r2SCAN+rVV10 run on a 6-atom Ni cluster on bare WC(0001), ending in W, lowest flat-lying form finished: minimum intra-cluster Ni-Ni bond length = 2.57 angstrom, d_min(W_surf) = 2.39 angstrom, net Bader charge of the cluster = -2.02 e, Σm_Hirshfeld over the cluster atoms (spin only) = 2.1 μB, E_adh, frozen free-cluster reference (positive = bound) = 17.67 eV
r2SCAN+rVV10 run on a 2-atom Ni cluster on bare β-Si3N4(0001), lowest flat-lying form (remark: the surface is metastable, as it has a lower form) finished: minimum intra-cluster Ni-Ni bond length = 2.48 angstrom, d_min(N_surf) = 1.86 angstrom, net Bader charge of the cluster = 0.52 e, Σm_Hirshfeld over the cluster atoms (spin only) = 0.1 μB, E_adh, frozen free-cluster reference (positive = bound) = 7.22 eV
r2SCAN+rVV10 run on Ni4 cluster adsorbed on clean GaN(10-10), most stable flat-lying geometry finished: minimum intra-cluster Ni-Ni bond length = 2.31 angstrom, d_min(N_surf) = 1.90 angstrom, net Bader charge of the cluster = 0.66 e, Σm_Hirshfeld over the cluster atoms (spin only) = 0.1 μB, E_adh, frozen free-cluster reference (positive = bound) = 7.97 eV
r2SCAN+rVV10 run on a 2-atom Ni cluster on TiN(111), with a full layer of O in the places of the next N, lowest flat-lying form (remark: an idealized termination) finished: minimum intra-cluster Ni-Ni bond length = 2.26 angstrom, d_min(O_surf) = 1.89 angstrom, net Bader charge of the cluster = 1.11 e, Σm_Hirshfeld over the cluster atoms (spin only) = 3.2 μB, E_adh, frozen free-cluster reference (positive = bound) = 3.02 eV
r2SCAN+rVV10 run on a 5-atom Ni cluster on bare MgO(100), lowest heaped or upright form finished: minimum intra-cluster Ni-Ni bond length = 2.27 angstrom, d_min(O_surf) = 1.95 angstrom, net Bader charge of the cluster = -0.43 e, Σm_Hirshfeld over the cluster atoms (spin only) = 2.3 μB, E_adh, frozen free-cluster reference (positive = bound) = 3.96 eV
r2SCAN+rVV10 run on Ni_6 supported on hydroxylated α-Al2O3 (0001) with 15.3 bridging OH/nm², most stable flat-lying geometry (remark: the flat form isn't level) finished: minimum intra-cluster Ni-Ni bond length = 2.24 angstrom, d_min(O_surf) = 1.99 angstrom, net Bader charge of the cluster = 0.06 e, Σm_Hirshfeld over the cluster atoms (spin only) = 6.0 μB, E_adh, frozen free-cluster reference (positive = bound) = 3.84 eV
r2SCAN+rVV10 run on a 5-atom Ni cluster on α-cristobalite SiO2(101) with 4.9 single silanols per nm², lowest flat-lying form (remark: may include a change of the surface itself) finished: minimum intra-cluster Ni-Ni bond length = 2.22 angstrom, d_min(O_surf) = 2.02 angstrom, net Bader charge of the cluster = 0.07 e, Σm_Hirshfeld over the cluster atoms (spin only) = 5.9 μB, E_adh, frozen free-cluster reference (positive = bound) = 1.79 eV
DFT (PBEsol) run on Ni_5 on clean β-Mo2N(001), most stable flat-lying geometry (remark: the flat form isn't level) finished: minimum intra-cluster Ni-Ni bond length = 2.30 angstrom, d_min(N_surf) = 1.81 angstrom, net Bader charge of the cluster = -1.22 e, Σm_Hirshfeld over the cluster atoms (spin only) = 0.0 μB, E_adh, frozen free-cluster reference (positive = bound) = 14.64 eV
DFT (PBEsol) run on 6-atom Ni cluster on bare distorted cubic TaN(100), most stable flat-lying geometry (remark: a soft, vacancy-free slab, unlike the real crystal; the flat form isn't level) finished: minimum intra-cluster Ni-Ni bond length = 2.29 angstrom, d_min(N_surf) = 1.85 angstrom, net Bader charge of the cluster = -0.98 e, Σm_Hirshfeld over the cluster atoms (spin only) = 0.0 μB, E_adh, frozen free-cluster reference (positive = bound) = 11.86 eV
DFT (PBEsol) run on Ni3/Ti(0001), most stable flat-lying geometry (remark: the program warned about an electronic state; the slab's magnetism may be an artefact) finished: minimum intra-cluster Ni-Ni bond length = 2.49 angstrom, d_min(Ti_surf) = 2.29 angstrom, Σm_Hirshfeld over the cluster atoms (spin only) = 0.0 μB, E_adh, frozen free-cluster reference (positive = bound) = 12.80 eV